First-principles data

formula & symmetry & method & remark & highest Γ-point phonon frequency [cm^-1] \\
\hline
V2MoZrN4 & P-6m2 & DFT-HSE06 & without LO-TO splitting & 613 \\